{"formula": "bare Ru(0001)", "case": "reaction Hf(OtBu)4 → C16H35HfO4* + H* (by C-H scission; Hf(OtBu)4 = tetrakis(tert-butoxo)hafnium) at a full inhibitor layer of trimethoxy(propyl)silane (bound by Si(nPr)(OMe)3 → SiC6H15O3* + ½ H2; 1.9 per nm²), 1.57 nm² cell", "xc": "optB88-vdW//r²SCAN+rVV10", "remark": "not checked against measurements; the inhibitors move aside, over an unknown barrier", "energy change of reaction from isolated reactants to adsorbed products [eV]": -0.28}
{"formula": "OH-terminated amorphous SiO2 (4.1 OH nm⁻²)", "case": "reaction [C7H17NO2Si]H* + Ru(EtCp)2 → [C7H17NO2Si]Ru(EtCp)* + EtCpH (Ru(EtCp)2 = bis(ethylcyclopentadienyl)ruthenium) at a full inhibitor layer of (3-aminopropyl)triethoxysilane (bound by APTES + H* → SiC7H18NO2* + C2H6O; 1.4 per nm²), 1.45 nm² cell", "xc": "optB88-vdW//r²SCAN+rVV10", "remark": "not checked against measurements; one patch of a glass that a learned potential made; the separated products may be too high; the slab has a lower form", "ΔE_rxn (separated reactants → separated products) [eV]": 2.17}
{"formula": "the reaction Ni(tmeda)Cl2* → Ni(tmeda)Cl* + Cl* on Ni/Si-terminated NiSi(111)", "case": "tmeda: tetramethylethylenediamine", "xc": "rev-vdW-DF2", "remark": "this method puts whole depositions too far uphill", "reaction energy E_rxn, non-interacting separate adsorbates [eV]": -2.12}
{"formula": "bare Al(111)", "case": "reaction MoO2Cl2 → MoOCl2* + O* (dissociative adsorption), 1.10 nm² cell", "xc": "r²SCAN+rVV10", "remark": "not checked against measurements; other bonds change too", "ΔE_rxn from the separated reactants to the product [eV]": -4.10}
{"formula": "W(110) with a terrace Cl density of 3.5 per nm²", "case": "etch step *WO + *Cl → WOCl(g) (the W is an adatom, and takes Cl from the terrace), 1.13 nm² cell", "xc": "r²SCAN+rVV10", "remark": "not checked against measurements", "ΔE to the adsorbed final state, prior to desorption [eV]": -0.78, "reaction energy to the adsorbed product in its lowest form found [eV]": -0.86}
{"formula": "glassy Si2N2O", "case": "reaction Si-O + HBr → Si-Br + H-O of one molecule with one Si-O bond, at one 1.63 Å bond picked as typical, with the attacked Si bonded to 2 O and 2 N, and the leaving O to 2 Si at an angle of 135° to the bond", "xc": "r²SCAN on r²SCAN+rVV10 geometries", "remark": "the same calculation in r2SCAN+rVV10 missed its lab check on reaction energies; a learned potential made the glass", "ΔE_rxn (vs. free molecule + empty glass, negative = favourable) [eV]": 2.54}
{"formula": "bare TiN(100) slab", "case": "reaction MoCp2H2 → MoH2(C5H5)* + C5H5* (MoCp2H2 = bis(cyclopentadienyl)dihydridomolybdenum), 1.16 nm² cell", "xc": "rev-vdW-DF2//r²SCAN+rVV10", "remark": "not checked against measurements", "energy change of reaction from isolated reactants to adsorbed products [eV]": -1.91}
{"formula": "breakdown of CF3C(O)CC(O)CF(O)O already adsorbed on copper (111) into CF3C(O)CCO* and OCFO*", "xc": "r²SCAN+rVV10//rev-vdW-DF2", "remark": "not checked against measurements", "reaction energy E_rxn, non-interacting separate adsorbates [eV]": -1.02}